According to PBE, Fe6Pd6Pt [R-3, no. 148] has a volumetric mass density of 10.61 g/cm3, an energy above the convex hull of competing phases of 58 meV per atom, a cohesive energy of 4.45 eV per atom and a D(EF) of 0.77 per eV per atom.

According to r2SCAN, B2 cesium auride has a volumetric mass density of 7.01 g/cm3, an energy above the convex hull of competing phases of -23 meV per atom and a cohesive energy of 2.41 eV per atom. In experiments on it, the density is 7.065 g/cm³ (CsCl type).